DFT results

monoclinic HfLi₄NiO₆ (space group No. 5)
functional: r2SCAN
calculated density: 5.70 g/cm^3
E_compound − E_competing phases: 59 meV atom⁻¹
atomisation energy per atom: 5.14 eV/atom

Na2Mo2O7 (space group Cmce)
functional: r2SCAN
calculated density: 3.71 g/cm^3
E_compound − E_competing phases: -18 meV atom⁻¹
atomisation energy per atom: 5.23 eV/atom
experiment: density 3.53 g/cm³ (orthorhombic)

thoreaulite (O₆SnTa₂)
functional: r2SCAN
calculated density: 8.20 g/cm^3
E_compound − E_competing phases: -28 meV atom⁻¹
atomisation energy per atom: 6.77 eV/atom

InAsO4 (space group Pnma)
functional: r2SCAN+rVV10
calculated density: 5.33 g/cm^3
E_compound − E_competing phases: 31 meV atom⁻¹
atomisation energy per atom: 4.49 eV/atom

SrLaAlGeO6 (space group F-43m)
functional: r2SCAN
calculated density: 6.40 g/cm^3
E_compound − E_competing phases: 30 meV atom⁻¹
atomisation energy per atom: 6.07 eV/atom

trigonal CaNi₂O₂ (space group No. 164)
functional: r2SCAN
calculated density: 5.41 g/cm^3
E_compound − E_competing phases: 372 meV atom⁻¹
atomisation energy per atom: 4.80 eV/atom

Ca3Zn4Ga7 (space group Immm)
functional: r2SCAN
calculated density: 5.49 g/cm^3
E_compound − E_competing phases: 57 meV atom⁻¹
atomisation energy per atom: 2.67 eV/atom
density of states at the Fermi level: 0.28 per eV per atom

Zr4W3Re5 (space group Pm)
functional: r2SCAN
calculated density: 14.36 g/cm^3
E_compound − E_competing phases: -2 meV atom⁻¹
atomisation energy per atom: 7.36 eV/atom
density of states at the Fermi level: 0.72 per eV per atom